DFT results

## monoclinic HfO2 [P21/c], interstitial H, net spin 0 μB at charge +1 and 1 μB at charge 0, in a metastable form at charge 0
DD-r2SCAN + one-dimensional multiphonon theory with HSE06 coupling results
remark: one charge is never the lowest (negative U); from an extrapolated curve; near or past the s-wave limit, so it only shows fast capture; such values missed their lab check badly, and real capture can be far faster
σn(T = 300 K) for direct multiphonon capture of an electron at a defect of charge +1: 7.9e-13 cm²